| compound | system | functional | remark | result |
|---|---|---|---|---|
| clean Si(001)-2×1 | reaction AsH3(g) → AsH2* + H* (dissociative adsorption; AsH2 goes to the Si atom and H to the P atom) at the two atoms of one dimer (bare Si and bare P), 2.36 nm² cell | r2SCAN+rVV10 | not checked against measurements | reaction energy (from the separated reactants to the product) -1.62 eV |
| CH3OH* → CH3* + OH* step on the ScSi(010) slab with Sc and Si in its terminating layer (bulk axis order c < a < b) | - | optB88-vdW//rev-vdW-DF2 | not checked against measurements; the program warned about an electronic state | reaction energy (each species adsorbed separately) -2.00 eV |
| amorphous Si3N4 with surface densities of 4.3 NH2 and 4.3 NH per nm² | reaction N-H* + SiH3(NSi2H6) → N-SiH2(NSi2H6)* + H2, 1.16 nm² supercell | ωB97M-V//r2SCAN+rVV10 | not checked against measurements; its edge-sharing tetrahedra may be unusually reactive; one patch of a glass that a learned potential made; the slab has a lower form | reaction energy (from the separated reactants to the adsorbed products) -1.14 eV; reaction energy (from the separated reactants to the separated products) -1.04 eV; desorption energy of the gaseous product 0.10 eV |
| TiBr4_ad + H_ad → TiBr3_ad + HBr_ad on TiSi(210) (Si-terminated, b < c < a) | - | rev-vdW-DF2 | this method puts whole depositions too far uphill | reaction energy (each species adsorbed separately) 1.03 eV |
| the reaction Si2H6* + Br* → SiH3SiH2* + HBr* on Mo(111) | - | rev-vdW-DF2 | not checked against measurements | reaction energy (each species adsorbed separately) 0.92 eV |
| GaN(10-10) with coadsorbed OH (one on each surface Ga) and H (one on each surface N) | etch step *Ga + *OH + HBr(g) → *Ga-Br + H2O(g) (HBr turning OH into H2O), 0.99 nm² surface cell | HSE06-D3(BJ)//r2SCAN+rVV10 | not checked against measurements | reaction energy (from the separated reactants to the separated products) -0.86 eV; reaction energy (from the separated reactants to the adsorbed products, before desorption) -1.52 eV; desorption energy of the gaseous product 0.66 eV |
| CCCCC* dissociation into CCCC* and C* on the Si-terminated NiSi2(111) surface | - | r2SCAN+rVV10//rev-vdW-DF2 | not checked against measurements; the surface itself rearranges | reaction energy (each species adsorbed separately) 1.62 eV |
| PSG with a 1:8 P:Si atomic ratio (modeled as Si32P4O74) | reaction P-O + HCl → P-Cl + H-O of one molecule with one P-O bond, one site selected for a low-lying product, d(P–O) = 1.58 Å, ∠P–O–Si = 143°, attacked P with 4 O neighbors, leaving O with 1 P and 1 Si | r2SCAN+rVV10 | this method missed its lab check on reaction energies; the glass is a bond-switching model | reaction energy (from the free gas and the empty glass, negative if favourable) -0.23 eV |
| elementary step CH3CHC(O)CHCHC* + O* → CH2CHC(O)CHCHC* + OH* on Rh(211) | - | rev-vdW-DF2 | not checked against measurements | reaction energy (each species adsorbed separately) -0.50 eV |
| CH3CH2OH* → CH3CH2O* + H* on ethylbenzene-precovered Ru(0001) (1.3 molecules/nm²) | 1.59 nm² cell, PhEt: ethylbenzene | optB88-vdW//rev-vdW-DF2 | not checked against measurements | reaction energy (each species adsorbed separately) -0.62 eV |
| reaction SiOH* → OH* + Si* on Mo/Si-terminated tetragonal MoSi2(110) | - | rev-vdW-DF2 | not checked against measurements | reaction energy (each species adsorbed separately) -0.03 eV |
| Si(100)-(2×1):F with one F on each dimer atom | etch step (*Ge)2(*GeF)SiF + F(g) → (*Ge)2SiF2 + *GeF• (F• breaking the Si-Ge dimer bond, from the Si side; Ge in place of three of the site's Si neighbours), 1.18 nm² surface cell | rev-vdW-DF2//r2SCAN+rVV10 | not checked against measurements | reaction energy (from the separated reactants to the product) -4.54 eV |
| SiI4* → SiI3* + I* on the Si-terminated CoSi2(111) surface | - | RPBE//rev-vdW-DF2 | not checked against measurements | reaction energy (each species adsorbed separately) -1.09 eV |
| dissociation of adsorbed CH3CHOH into adsorbed CH3CHO and H on Ir(111) | - | rev-vdW-DF2 | not checked against measurements | reaction energy (each species adsorbed separately) -0.01 eV |
| the reaction Al(C2H5)Cl2* → AlCl2* + C2H5* on Al/Co-terminated CoAl(110) | - | rev-vdW-DF2 | this method puts whole depositions too far uphill | reaction energy (each species adsorbed separately) -0.26 eV |
| amorphous SiO2 with 4.1 OH per nm² | reaction O-H* + Ru(PhEt)(Et-chd) → O-Ru(PhEt)(Et-chd·H)* (Ru(PhEt)(Et-chd) = (1-ethyl-1,4-cyclohexadiene)(ethylbenzene)ruthenium) at a full inhibitor layer of trimethoxy(propyl)silane (bound by Si(nPr)(OMe)3 + H* → SiC5H13O2* + CH4O; 2.8 per nm²), less one molecule per cell,, 1.45 nm² cell | HSE06-D3(BJ)//r2SCAN+rVV10 | not checked against measurements; one patch of a glass that a learned potential made; the slab has a lower form | reaction energy (from the separated reactants to the adsorbed products) 0.21 eV |